Al2GaLuO6 (R3) by DFT-r2SCAN (remark: without LO-TO splitting) -> highest optical phonon frequency at Γ 721 cm⁻¹
PtS8Zr3 (R-3m) by PET-MAD-S 1.6 (machine-learned potential) (remark: without LO-TO splitting) -> highest optical phonon frequency at Γ 336 cm⁻¹
Ga2SeTe (P-3m1), (0001) plane strained biaxially by +3.6%, remaining dimensions unchanged by PET-OMAD-S+D3(BJ) (machine-learned potential) (remark: without LO-TO splitting) -> highest optical phonon frequency at Γ 279 cm⁻¹
Cd2S3SeZn2 (P3m1), (0001) plane strained biaxially by +3%, remaining dimensions unchanged by PET-OMAD-S (machine-learned potential) (remark: without LO-TO splitting) -> highest optical phonon frequency at Γ 309 cm⁻¹